compound  case  method  remark  lg(k_f/s⁻¹) at 200 °C, site-normalised, unit coverages  lg(k_f/s⁻¹) at 300 °C, site-normalised, unit coverages  lg(k_f/s⁻¹) at 400 °C, site-normalised, unit coverages  log₁₀(k_−1/s⁻¹), reverse step, per site with θ = 1 for each reacting adsorbate, T = 300 °C
reaction Ru(dmpd)2* + H* → Ru(dmpd)* + Hdmpd* on Ru(10-11)  Hdmpd: 2,4-dimethyl-1,3-pentadiene, dmpd: 2,4-dimethylpentadienyl  harmonic transition-state theory on RPBE//rev-vdW-DF2  the path may rise further; only an estimate, as no saddle converged  0.2  2.4  3.9  -22.5
elementary step HCOOH* + F* → HCOO* + HF* on Mo(110)  -  harmonic transition-state theory on r2SCAN+rVV10//rev-vdW-DF2  the same calculation in rev-vdW-DF2 missed its lab check on barriers  8.1  9.3  10.1  13.1